{"formula": "RbInClBr", "sg": "P4mm, no. 99", "xc": "PBE", "electron band mass [m_0]": 0.32}
{"formula": "B2 AuMn", "xc": "MS2", "remark": "not the ground state", "density of states N(E) averaged over approximately EF ± 0.2 eV [states/eV per atom]": 0.446, "average Fermi velocity [10⁵ m/s]": 8.667, "spin polarisation of the electronic states near the Fermi level [%]": -33.29, "largest on-site spin moment [Bohr magnetons]": 3.961, "experimental value": "AuMn (phase not stated): ordered moment 4.6 μB (for Mn, neutron diffraction)"}
{"formula": "vanadium(II) selenide (VSe)", "sg": "Cmcm, no. 63", "case": "(001)-plane biaxial strain: +2%", "xc": "PBEsol", "lattice parameter a [angstrom]": 3.854, "unit-cell parameter b [angstrom]": 6.071, "c [angstrom]": 5.804, "D_calc [g cm⁻³]": 6.354, "mean distance to the closest neighbouring atom [angstrom]": 2.560, "smallest first-neighbour distance of selenium [angstrom]": 2.560}
{"formula": "Au3Al", "sg": "Pm-3m, no. 221", "case": "lattice parameters set to Au3Mg values", "xc": "PBE", "density of states N(E) averaged over approximately EF ± 0.2 eV [states/eV per atom]": 0.337, "average Fermi velocity [10⁵ m/s]": 10.71, "G_Hill [GPa]": 18.33, "E_VRH [GPa]": 52.15, "stiffness matrix element C11 [GPa]": 125.8, "stiffness matrix element C12 [GPa]": 105.2}
{"formula": "anatase titanium(IV) oxide", "case": "under an applied pressure of 6 GPa", "xc": "PBEsol", "lowest optical phonon frequency at Γ (imaginary shown as negative) [cm^-1]": 152.0, "average ε∞": 6.706, "direction-averaged n(0)": 2.590, "birefringence Δn (ne − no)": -0.129, "experimental value": "TiO2 (anatase, I41/amd) at ambient pressure: electronic permittivity 6.25 (single crystal, from square of refractive index), refractive index 2.6 (at 589 nm, natural mineral), size of the birefringence 0.073 (at 589 nm, uniaxial negative)"}
{"formula": "AuInTe2", "sg": "P-6m2", "xc": "r2SCAN+rVV10", "density of states N(E) averaged over approximately EF ± 0.4 eV [states/eV per atom]": 0.462}
{"formula": "Ba2HfRuO6", "sg": "P4/mmm", "case": "-0.8% biaxial strain in the (001) plane", "xc": "r²SCAN", "remark": "not the ground state; doubtful", "energy difference ΔE with respect to the unstrained lattice [meV/atom]": 1.380}
{"formula": "ordered LiTa0.5Nb0.5O3", "sg": "Fm-3m, no. 225", "xc": "r²SCAN", "remark": "doubtful", "electron band mass [m_0]": 0.43}
{"formula": "ZrSi2Ge3", "sg": "Cm, no. 8", "xc": "PET-OMAD-S (machine-learned potential)", "remark": "without LO-TO splitting", "top zone-centre optical mode [cm^-1]": 421}
{"formula": "PbCd3Se2Te2", "sg": "Pm", "xc": "LDA", "calculated smallest direct gap [eV]": 0.735}
{"formula": "ordered Hf0.5Zr0.5Cl4", "sg": "P2, no. 3", "case": "(001)-plane biaxial strain: +3%", "xc": "LAK", "remark": "doubtful", "hole conductivity effective mass (directional harmonic mean) [m_0]": 2.342}
{"formula": "TaSiGe2", "sg": "P3m1, no. 156", "xc": "PBEsol", "density of states N(E) averaged over approximately EF ± 0.2 eV [states/eV per atom]": 0.778}